Crystal; Symmetry; Theory; E_form [eV atom⁻¹]; experimental value
cubic Mg₅Pt₁₀Si₁₆; F-43m; r2SCAN; -0.62; -
triclinic Ba₁₁Nb₆S₂₈; P1; r²SCAN+rVV10; -1.78; -
Fe4Rh5; I4/mmm; r2SCAN; -0.07; -
monoclinic Ag₂Au₂Pd₂Pt; C2/m; r2SCAN; -0.07; -
Cs3TiS3; P21/c; r²SCAN+rVV10; -1.55; -
triclinic BaMnS₄Y; P-1; r2SCAN; -1.84; -
rhombohedral Cu₆NiZn₁₂; R-3; r2SCAN; -0.11; -
TiSnBi; Fddd; r2SCAN; -0.20; -
orthorhombic MgI₂·8H₂O; Cmce; r²SCAN+rVV10; -1.14; -
tetragonal Ge₃Rh₄SbSr₂; P-4m2; r2SCAN; -0.75; -
hexagonal C₂SbSnV₄; P-6m2; r2SCAN; -0.37; -
tetragonal magnesium carbodiimide; I-42d; r2SCAN; -0.66; MgCN2 (R-3m): formation enthalpy -61 kcal/mol (298 K)